Computed values

crystal; space group; system; theory; remark; result; experiment
Nb3CN2; I4/mmm; -; PBEsol; -; "lattice constant a 3.113 Å; lattice constant c 13.22 Å"; -
B1 zinc oxide; -; -; PBEsol; -; theoretical band gap 0.66 eV; ZnO (phase not stated): band gap = 3.4 eV (intrinsic, undoped)
thortveitite-type magnesium pyroarsenate(110) surface; -; 10.2-Å-thick slab; revTPSS; -; electron affinity 3.92 eV; -
WIn2O6(001) surface; P42/mnm; 4.8-Å-thick slab; PET-OMat-S (machine-learned potential); -; surface energy 1.32 J/m2; -
wurtzite indium phosphide; P63mc; germanium on the indium site, 1 of 18 replaced; r²SCAN; doubtful; substitution energy 1.51 eV; -
MoWS2Se2; Pm; neutral sulfur vacancy (site 2 of 4), supercell size: 24 atoms, reference: pure elements; rVV10; -; defect formation energy 3.30 eV; -
alumina (Al2O3); R-3; (11-20) face, 4.8-Å-thick slab; PBE0@PBE; -; ionization energy 8.74 eV; -
HgKAs; P63/mmc; gallium on the mercury site, 1 of 8 replaced; r²SCAN; doubtful: the moment doesn't fit the electron count, so bands are partly filled on this k-mesh; "net spin moment of the cell 0.556 μB; largest spin moment on one atom 0.050 μB"; -
PbSnSe2; P4/mmm; -; PET-MAD-S 1.6 (machine-learned potential); -; bulk modulus 48 GPa; -
MoWS4; P-6m2; neutral molybdenum antisite on the sulfur site (next to 3 Mo), supercell size: 24 atoms, reference: pure elements; rev-vdW-DF2; -; defect formation energy 5.26 eV; -
Zn2Mg3S5; I4/mmm; -; PBEsol; -; "lattice constant a 3.620 Å; lattice constant c 25.59 Å"; -
TiHfSi2; P21/m; vanadium on the hafnium site, 1 of 8 replaced; PBE; -; density of states within about 0.4 eV of the Fermi level 0.403 states/eV per atom; -